monoclinic HfO₂, S–S defect pair (SO–SO) | r²SCAN (remark: the host may rearrange around S_O–S_O(+8); S_O–S_O(+8) may not be converged; a level of S_O–S_O may be missing) | binding energy Eb (positive if bound) for S_O⁺⁴ + S_O⁺⁴ -> (S_O-S_O)⁺⁸ -1.54 eV